{"formula": "Bi2HgTe4", "sg": "R-3m", "xc": "rev-vdW-DF2", "heat of formation [eV/atom]": -0.15}
{"formula": "TaCdPbBi", "sg": "P4/nmm", "xc": "r²SCAN", "heat of formation [eV/atom]": 0.15}
{"formula": "SnVS2", "sg": "P6_3/mmc", "xc": "r²SCAN", "heat of formation [eV/atom]": -0.83}
{"formula": "KCo2P2", "sg": "I4/mmm", "xc": "r²SCAN", "heat of formation [eV/atom]": -0.58}
{"formula": "BaCd2Bi2", "sg": "P-3m1", "xc": "r²SCAN+rVV10", "heat of formation [eV/atom]": -0.54}
{"formula": "BeTiO3", "sg": "Amm2", "xc": "r²SCAN", "heat of formation [eV/atom]": -3.08}
{"formula": "Sr4SiAs4", "sg": "P-43m", "case": "no spin", "xc": "r²SCAN+rVV10", "heat of formation [eV/atom]": -1.09}
{"formula": "Ge19Sb4I4", "sg": "P-43n", "xc": "r²SCAN+rVV10", "heat of formation [eV/atom]": -0.08}